Computed values

## amorphous SiO₂ with 4.1 OH/nm², tricarbonyl(trimethylenemethane)ruthenium adsorbed on a full inhibitor layer of trimethoxy(propyl)silane (bound by Si(nPr)(OMe)3 + H* → SiC5H13O2* + CH4O; 2.8 per nm²), less one molecule per cell,, 1.45 nm² supercell
optB88-vdW//r²SCAN+rVV10 results
remark: not checked against measurements; one patch of a glass that a learned potential made; the slab has a lower form
molecular adsorption energy (negative if bound): -1.09 eV